{"formula": "tantalum ditelluride (TaTe2)", "sg": "P63/mmc", "xc": "vdW-DF3-opt2", "density of states within about 0.4 eV of the Fermi energy [states/eV per atom]": 0.628}
{"formula": "CaNiSi3", "sg": "Cmmm", "xc": "PET-OMat-S (machine-learned potential)", "mean atomic volume [A^3/atom]": 16.9}